Simulation summary

Task: estimate the GAM result for the point defect Zn_{Al} (8-fold site) in RuRh2Al3 (space group P4/mmm, #123) (1 in 12) (remark: doubtful: it includes the strain energy of another functional's geometry).
Answer: energy of substitution 1.16 eV

Task: estimate the OFR2 result for the point defect Ti_{In} (site 1 of 2) in indium antimonide-IV (space group Cmcm, #63) (1 in 12) (remark: doubtful: it includes the strain energy of another functional's geometry).
Answer: energy of substitution 0.35 eV

Task: estimate the r2SCAN result for Sb substituting for Se (site 2 of 3) in Hf2Se3Te (space group Pm) (1 in 12) (remark: doubtful: it includes the strain energy of another functional's geometry).
Answer: energy of substitution 2.74 eV

Q: What does PET-OMat-S (machine-learned potential) give for the point defect Re_{Ta} in TaNbO5 (space group Cc, #9) (1 in 4)?
A: The energy of substitution is 5.29 eV.

Q: What does r2SCAN give for the point defect Ag_{Mn} in phi-Mn3Al10 (1 in 6) (remark: doubtful)?
A: The energy of substitution is 1.48 eV.

Task: estimate the HSE06 result for the point defect Cd_{Zn} (site 1 of 3) in CaZn11 (space group I4_1/amd, #141) (1 in 22).
Answer: energy of substitution 0.00 eV

Task: estimate the HSE06 result for the point defect S_{C} (next to 4 Mo and 2 W) in ordered W0.5Mo0.5C (space group Imm2, #44) (1 in 16).
Answer: energy of substitution 0.33 eV

Task: estimate the r2SCAN result for the point defect Ta_{Ti} (site 2 of 2) in Ti8GaC4 (space group C2/m, #12) (1 in 16).
Answer: energy of substitution 0.22 eV

Task: estimate the BEEF-vdW result for the point defect Au_{Pt} (site 2 of 3) in TaRh6Pt5 (space group Cmmm, #65) (1 in 15) (remark: doubtful: it includes the strain energy of another functional's geometry).
Answer: energy of substitution 0.90 eV

Task: estimate the PET-OMat-S (machine-learned potential) result for Cu substituting for Ni (site 2 of 7) in PtNi7Ge5Si3 (space group Pm) (1 in 14).
Answer: energy of substitution 0.96 eV

Q: What does PBEsol give for the point defect Zn_{Hg} in Pd5HgP (space group P4/mmm, #123) (1 in 4)?
A: The energy of substitution is -0.56 eV.

Task: estimate the r2SCAN result for the point defect In_{Zn} (site 2 of 3) in Sr2Zn4AlSn3 (space group C222, #21) (1 in 12).
Answer: energy of substitution 0.29 eV